Simulation summary

Al4TeSeS2 (space group P3m1) (+1.5% biaxial strain in the (0001) plane) was studied in LDA, where its energy relative to the unstrained cell equals 3.524 meV/atom and its mean in-plane stress, positive in tension equals 1.664 GPa.

Within SevenNet-l3i5+D3(BJ) (machine-learned potential), zinc-blende InAs (space group F-43m) (ε_biax = -1% in the (001) plane) is found to have an energy relative to the unstrained cell of 1.171 meV/atom and a mean in-plane stress, positive in tension of -0.660 GPa.

CdZn7S8 (space group P3m1) ([0001], [1-100] shear strain component = +3.6%) was studied in Stillinger-Weber (force field), where its energy relative to the unstrained cell equals 1.999 meV/atom and its shear stress equals 0.888 GPa.

Within GGA-PBEsol, InGaPSb (space group Cm) (-1.6% uniaxial strain along [001]) is found to have an energy relative to the unstrained cell of 1.242 meV/atom and a uniaxial stress, positive in tension of -0.888 GPa.

KLiNb2O6 (space group R3) (-3% biaxial strain in the (0001) plane) was studied in GGA-PBE, where its energy relative to the unstrained cell equals 21.68 meV/atom and its mean in-plane stress, positive in tension equals -7.472 GPa.

SnGeSi2O8 (space group C2) (uniaxial strain ε = +1% along [100]) was studied in SevenNet-l3i5 (machine-learned potential), where its energy relative to the unstrained cell equals 0.148 meV/atom and its uniaxial stress, positive in tension equals 0.297 GPa.

Within SevenNet-l3i5 (machine-learned potential), wurtzite AlSb (space group P63mc) (+0.5% biaxial strain in the (0001) plane) is found to have an energy relative to the unstrained cell of 0.374 meV/atom and a mean in-plane stress, positive in tension of 0.404 GPa.

Within r²SCAN, TaNbRu6 (space group P4/mmm) (-1.5% uniaxial strain along [100]) (remark: doubtful) is found to have an energy relative to the unstrained cell of 2.406 meV/atom.

pilsenite (Bi4Te3) (space group R-3m) (+3% biaxial strain in the (0001) plane) was studied in GGA-PBE, where its energy relative to the unstrained cell equals 11.15 meV/atom and its mean in-plane stress, positive in tension equals 1.629 GPa.

Within PET-MAD-S 1.6 (machine-learned potential), Ti2TaMoAl12 (space group P4/mmm) ([110], [001] shear strain component = +4.5%) is found to have an energy relative to the unstrained cell of 9.892 meV/atom and a shear stress of 4.589 GPa.

Within MACE-MPA-0+D3(BJ) (machine-learned potential), KLaSn2O6 (space group P4/mmm) ([110], [001] shear strain component = +4.5%) is found to have an energy relative to the unstrained cell of 6.413 meV/atom and a shear stress of 3.377 GPa.

Within SevenNet-0 (machine-learned potential), TiRuO4 (space group P-42_1m) (uniaxial strain ε = -1% along [001]) is found to have an energy relative to the unstrained cell of 0.585 meV/atom and a uniaxial stress, positive in tension of -1.739 GPa.